compound & case & method & remark & quadrupole coupling C_Q of ¹⁷O [MHz] & field-gradient asymmetry η \\
\hline
low-density a-InGaZnO$_4$ model with ρ = 5.53 g·cm⁻³ & O atom (bonded to 2 In and 1 Zn; 3.94 Å from the defect) at interstitial H (charge +1; as a hydroxyl; nearest metals Zn at 2.5 Å, Ga at 2.7 Å, In at 2.8 Å, Zn at 2.9 Å and Zn at 3.0 Å) & r2SCAN & such values missed their lab check; a learned potential made the glass & 5.02 & 0.40 \\